DFT results

Q: What does r2SCAN molecular dynamics give for one impact of a neutral 35 eV Ar atom on single-layer WSe2 (incident along the surface normal, impact point 0.1 Å from the centre of the widest gap among the topmost atoms, path 1.81 Å from one top Se and 1.94 Å from another top Se, substrate at 0 K) (remark: one trajectory, not a mean)?
A: The projectile–Se d_min over the whole run is 1.95 Å, the projectile–W d_min over the whole run is 1.96 Å, the maximum recoil energy Er,max of Se slab atoms is 2.53 eV and the maximum recoil energy Er,max of W slab atoms is 2.49 eV.